DFT results

We ran SG4 on a (100) surface slab of YNiSiN (about 7 Å thick (on the ordered crystal's own axes)) and found that its work function φ is 3.49 eV.
When the (001) surface of CoCu2 (space group P2/m) (6.2 Å film) is calculated with DFT-HSE06 (remark: doubtful: the run may have ended in a false, metastable or unconverged electronic or spin state), the work function φ is 4.90 eV.
When a (11-20) surface slab of MnCuGa (about 8 Å thick, with Ni for the outermost Cu) is calculated with DFT-PBEsol, the work function φ is 4.64 eV.
We ran DFT-r2SCAN on a (111)-oriented L12 ZrPt3 surface (space group Pm-3m) (4.6 Å film) and found that its work function φ is 5.11 eV.
When a two-dimensional (2D) nanosheet of monoclinic NiTa2S6 (space group C2/m) (1 layer) is calculated with r2SCAN+D3(BJ) (remark: doubtful), the work function φ is 5.68 eV.
When a (110)-oriented tetragonal Mn4Fe2PtNi3 surface (space group P4mm) (6.0 Å film) is calculated with HISS (remark: doubtful), the work function φ is 4.23 eV.
We ran DFT-PBEsol on a (110) surface slab of TiMo2 (about 11 Å thick) and found that its work function φ is 4.59 eV.
We ran DFT-r2SCAN on a (11-20)-oriented rhombohedral Ir2CoPt surface (space group R3m) (4.0 Å film) and found that its work function φ is 4.79 eV.
We ran DFT-HSE06 on a (001)-oriented monoclinic Au2Ga5 surface (space group C2/c) (12.3 Å film) and found that its work function φ is 4.32 eV.
When the (010) surface of Li2NiO3 (space group C2/m) (12.6 Å film) is calculated with DFT-PBEsol, the work function φ is 5.49 eV.
When the (100) surface of Rh2Pt (space group Pnma) (10.8 Å film) is calculated with vdW-DF3-opt1, the work function φ is 5.01 eV.
When a (10-10)-oriented hexagonal NpIrSn surface (space group P-62m) (12.6 Å film) is calculated with DFT-PBEsol, the work function φ is 3.38 eV.